According to HSE06 on r2SCAN geometries, an O atom (bonded to 1 In, 1 Ga and 1 Zn; 2.51 Å from the defect) at interstitial H (charge +1; as a hydroxyl; nearest metals Zn at 2.4 Å, Ga at 2.6 Å, Ga at 2.6 Å, In at 3.1 Å and Zn at 3.2 Å) in amorphous InGaZnO4 of low density (5.53 g/cm³) (remark: such values missed their lab check; a learned potential made the glass) has an electric quadrupole coupling constant C_Q of the O-17 nucleus of -4.63 MHz.